Computed values

compound & functional & remark & result \\
\hline
orthorhombic Pd$_2$B(010) deposited on cubic BaSnO$_3$(100) & r2SCAN+rVV10 & this method failed a lab check: work of separation & work of separation 1.41 J/m² \\
orthorhombic beryllium silicon nitride & DFT (r2SCAN) & - & calculated least direct gap 5.97 eV \\
hexagonal BN(0001) deposited on tetragonal SrAu$_2$O$_4$(110) & r2SCAN+rVV10 & - & work of separation 0.489 J/m²; shortest distance across 1.50 Å; interface dipole -0.0162 eV \\
monoclinic TiS$_3$(10$\bar{1}$) deposited on monoclinic HfSe$_3$(001) & r2SCAN+rVV10 & - & work of separation 0.310 J/m²; shortest distance across 3.39 Å; interface dipole 0.0755 eV \\
CaMg/a-HfO$_2$ & r2SCAN with HSE06 band edges & a learned potential made the glass; doubtful & hole barrier 4.58 eV \\
tetragonal Ca$_4$Sb$_2$O(001) grown on orthorhombic SrGd$_2$O$_4$(001) & r2SCAN+rVV10 with HSE06 band edges & 4f levels left out & valence offset (film less substrate) 2.72 eV; conduction offset (film less substrate) -1.00 eV \\
Au$_3$Ta/a-HfO$_2$ & DFT (r2SCAN) & a learned potential made the glass & work function of the parted electrode 4.64 eV; unrelaxed work of separation 1.08 J/m² \\
4H-SiC/a-Al$_2$O$_3$ interface & dielectric-dependent PBE0 & a learned potential made the glass & calculated insulator gap 7.25 eV \\
hexagonal MoTe$_2$(0001) deposited on cubic BeS(111)B & r2SCAN+rVV10 & - & work of separation 0.325 J/m²; shortest distance across 3.05 Å; interface dipole -1.09 eV \\
Si$_{1-x}$Ge$_x$ (x = 0.09375)/Si$_{1-x}$Ge$_x$ (x = 0.75) grown on Si(110) & HSE06 + spin-orbit coupling & - & electron barrier from the first layer into the second 0.0944 eV; hole barrier from the first layer into the second -0.706 eV; calculated first layer's gap 1.04 eV; calculated second layer's gap 0.428 eV \\
Ir(001) on a BaO-terminated BaZrO$_3$(001) substrate & r2SCAN+rVV10 & - & spacing 2.34 Å \\
rhombohedral LaAlO$_3$(10$\bar{1}$4) deposited on cubic CeO$_2$(110) & r2SCAN+rVV10 & - & work of separation 1.42 J/m²; shortest distance across 2.28 Å; interface dipole 1.55 eV \\